DFT results

Formula; Case; Functional; Remark; γ_surf (mean of both faces, relative to the crystal and free HCl at 0 K) [J m⁻²]; Excess energy over the bulk monoclinic (P21/c) polymorph and free HCl molecules at 0 K [meV per cation]; Polymorph energy of the bulk from which the slab was cut, measured from the monoclinic (P21/c) bulk [meV per cation]; ΔE_ads per HCl vs. the bare slab (exothermic if negative) [eV]
T-phase (P42/nmc) ZrO2 (001) film with 6 layers of metal ions and vacuum on both sides; indexed on a 3.6 × 3.6 × 5.2 Å cell, with 2 HCl taken up on each face per 26 Å² cell; LDA on r²SCAN+rVV10 geometries; not checked against measurements; -0.49; -76.5; 54.7; -1.736